DFT results

Compound, Symmetry, System, Functional, Remark, top zone-centre optical mode [cm^-1]
tetragonal Mg2PbGeBi4, I-4, -, DFT-r2SCAN, without LO-TO splitting, 244
trigonal MgCd3SeTe3, P3m1, "+1.5% [11-20] uniaxial strain, lateral dimensions fixed", PET-MAD-S 1.6 (machine-learned potential), without LO-TO splitting, 264
monoclinic SnSe2O6, P21/c, "under biaxial strain of +2.4% in the (100) plane, other dimensions fixed", DFT-PBEsol, without LO-TO splitting, 837
ZnPbP2, I-42d, "+3% biaxial strain in the (001) plane, other dimensions held", PET-OMat-S+D3(BJ) (machine-learned potential), without LO-TO splitting, 311
tetragonal Au8Sn intermetallic, I4/mmm, lattice fixed to that of Pt8Sn, PET-OMat-S (machine-learned potential), without LO-TO splitting, 175
1T-titanium(IV) selenide, -, "+2.4% [1-100] uniaxial strain, lateral dimensions fixed", rVV10, without LO-TO splitting, 272
NaLuPo2, R-3m, -, optB88-vdW, without LO-TO splitting, 148
ilmenite-type ZnSiO3, R-3, "-2.25% uniaxial strain along [1-100], other dimensions held", rigid-ion Morse (force field), without LO-TO splitting, 941